Calculated properties

PW6B95-D3(BJ) on a saddle from the learned potential OrbMol-v2 predicts that the gas-phase proton-transfer reaction RuH2Cl2 + H2 → RuH3Cl + HCl (remark: not checked against measurements; DFT didn't confirm this saddle) has an electronic energy of the transition state with respect to the separated reactants, triplet pathway of 184.0 kJ mol⁻¹.